First-principles data

Compound  Symmetry  Functional  Elastic Debye temperature [K]
Mg2AuAlTe4  I-42m  DFT-PBEsol  176.8
AgK$_3$Cl$_4$  Cmmm  optB88-vdW  215.8
Sn$_3$AlLu$_2$O$_6$  C2/m  DFT-r2SCAN  364.7
Ca2LaCu  P4mm  DFT-PBEsol  212.0